First-principles data

DFT-r2SCAN predicts that ScSbTe [P4/nmm] has a volume of 25.5 A^3/atom.
MACE-MPA-0 (machine-learned potential) predicts that Mo4 Ru1 Ti5 [P4/mmm] has a volume of 15.6 A^3/atom.
MACE-MPA-0 (machine-learned potential) gives Ca1 O9 Sr2 Zr3 [Pm] a volume of 14.0 A^3/atom.
DFT-PBEsol predicts that Ca4 O10 Ti3 [I4/mmm] has a volume of 11.7 A^3/atom.
Stillinger-Weber (force field) gives Cd3 Se4 Te4 Zn5 [R3m] a volume of 27.2 A^3/atom.
PET-MAD-S 1.6 (machine-learned potential) gives Rh3IrAl4 [P4/mmm] (at 2.5 GPa) a volume of 13.1 A^3/atom.
DFT-PBEsol predicts that Co1 S2 Ti6 [P-62m] has a volume of 14.0 A^3/atom.
DFT-r2SCAN gives Ge1 In2 S4 [I-4m2] a volume of 21.6 A^3/atom.